4H-SiC, pair made of a fluorine-on-carbon substitution and a vanadium-on-silicon substitution, 4H polytype, charge -1, spin 3/2, on the hexagonal site of Si and the quasi-cubic site of C, about Cs symmetry, nucleus: Si with 4 C at 1.84 to 1.91 Å, 3.08 Å from the atom with the most spin, mean of 2 alike by DD-PBE0 on HSE06 geometries (remark: the isotropic part lacks core polarization) → Si-29 contact hyperfine constant -14.1 MHz, anisotropic ²⁹Si hyperfine constant b (A∥ = a + 2b) -0.38 MHz